Calculated properties

When a sheet of UWO4F4 is calculated with rVV10+SOC (remark: doubtful: the cell and its end members may not have kept one structure), the alloy formation energy referenced to the corresponding UO$_{2}$F$_{2}$ and WO$_{2}$F$_{2}$ sheets is 9.806 meV per atom.